Simulation summary

r²SCAN predicts that a freestanding sheet of In4TeSeS2 has an orientationally averaged effective hole mass (harmonic average) of 0.290 m₀.